DFT results

Compound; Space group; Method; Remark; Result
LiBa2Cu3Sb4; P-4m2; DFT-r2SCAN; -; states at the Fermi level 0.35 per eV per atom
CaLaNi4In2; Pmm2, no. 25; DFT-r2SCAN; -; calculated band gap 0.00 eV
Hf3Zn5; Cmcm, no. 63; DFT-r2SCAN; -; "permittivity at 633 nm (ε1) -6.7; permittivity at 633 nm (ε2) 15"
BaTi8O16; P-1, no. 2; r²SCAN+U; -; "shear modulus 48.8 GPa; Young's modulus 130 GPa; Poisson ratio 0.33; density 4.19 g/cm³; hydrostatic bulk modulus 121 GPa; universal anisotropy index 4.0"
Cs4Mn3F10; I4/mmm, no. 139; r²SCAN+U; -; "electrons per atom (filled shells, Cs 5p) 5.9; band centre from the valence band top (filled shells, Cs 5p) -6.79 eV; electrons per atom (filled shells, Mn 3d) 5.1; band centre from the valence band top (filled shells, Mn 3d) -1.70 eV; electrons per atom (filled shells, F 2p) 5.8; band centre from the valence band top (filled shells, F 2p) -3.48 eV"
CsHg2PuCl8; P-1, no. 2; r²SCAN+rVV10; -; "electron mass (at 27° from the normal to the ac plane) 3.9 m_e; electron mass (at 14° from [1−10]) 6.7 m_e; electron mass (at 9° from c) 11 m_e"
Sr7Nb6O21; R-3, no. 148; DFT-r2SCAN; -; states at the Fermi level 0.12 per eV per atom
SrMgNi4; F-43m, no. 216; DFT-r2SCAN; -; "Curie temperature 209 K; mean field temperature 250 K; Curie Weiss temperature 250 K; magnon bandwidth 498 meV"
KGaH3BP2O10; C2/c; DFT-r2SCAN; -; "electrons per atom (filled shells, O 2p) 5.0; band centre from the valence band top (filled shells, O 2p) -2.94 eV"
Y4CNS2; P-3m1; DFT-r2SCAN; -; "electrons per atom (filled shells, S 3p) 4.7; band centre from the Fermi level (filled shells, S 3p) -4.48 eV"
CrAmCmHfO6; F-43m, no. 216; DFT-HSE06; -; calculated band gap 1.39 eV
Ti4IrAg; P4/mmm, no. 123; DFT-r2SCAN; -; "shear modulus 73.3 GPa; Young's modulus 189 GPa; Poisson ratio 0.29; density 8.35 g/cm³; hydrostatic bulk modulus 146 GPa; universal anisotropy index 0.74"
LiBiMnF6; P-31c; r²SCAN+U; -; "electron density of states mass 0.98 m_e; effective density of conduction states at 300 K 2.4e+19 per cm³; distance to the next conduction band of its spin 0.65 eV; hole mass 7.5 m_e; hole density of states mass 8.8 m_e; effective density of valence states at 300 K 6.6e+20 per cm³"
NbV3Mn4; Pmmm, no. 47; DFT-r2SCAN; -; "mean Bader basin volume (Nb) 15.4 Å³; mean Bader basin volume (V) 11.9 Å³; mean Bader basin volume (Mn) 14.9 Å³"
FrDyCdSe3; Cmcm, no. 63; DFT-HSE06; 4f levels left out; calculated band gap 2.96 eV
NaLi2VF6; R3, no. 146; r²SCAN+U; -; "electron density of states mass 29 m_e; effective density of conduction states at 300 K 3.8e+21 per cm³; distance to the next conduction band of its spin 2.19 eV; distance to the conduction bottom of the other spin 1.25 eV; hole density of states mass 37 m_e; effective density of valence states at 300 K 5.7e+21 per cm³"
CuNiFeF6; P4_2nm, no. 102; r²SCAN+U shifted to the HSE06 gap; -; "refractive index at 589 nm (across c) 1.05; refractive index at 589 nm (along c) 0.74"
AcMgAgP2; P3m1, no. 156; DFT-r2SCAN; -; mean electron effective mass 0.62 m_e
CsHgZnCl5; C2/c; r²SCAN+rVV10; -; "mean Bader charge (Cs) 0.88 e; mean Bader charge (Hg) 0.97 e; mean Bader charge (Zn) 1.18 e; mean Bader charge (Cl) -0.61 e"
CaIn2I2Br2; C2/m; r²SCAN+rVV10; -; formation energy -1.21 eV/atom
Hf2TiNi2Pd2As4; Pm; DFT-r2SCAN; metallic, and in good metals electrons carry most of the heat; "bulk over shear modulus 2.34; longitudinal sound speed 4.87 km/s; transverse sound speed 2.54 km/s; mean sound speed 2.84 km/s; Debye temperature 333 K; minimum lattice thermal conductivity 0.85 W/(m K)"
SrCu2GeSi; I4mm, no. 107; DFT-r2SCAN; -; mean interband ε2 from 800 to 2500 nm 12
NbNi2B2; I4/mmm, no. 139; DFT-r2SCAN; -; "unscreened plasma energy of free electrons 5.11 eV; least unscreened plasma energy over polarisations 4.04 eV; lowest plasmon 21.29 eV; plasmonic quality −ε1/ε2 at 633 nm 0.05; sunlight absorbed by an opaque piece 40 %; daylight through a 10 nm film 24 %"
SrLa3Co8P8; P4/mmm, no. 123; DFT-r2SCAN; -; formation energy -0.97 eV/atom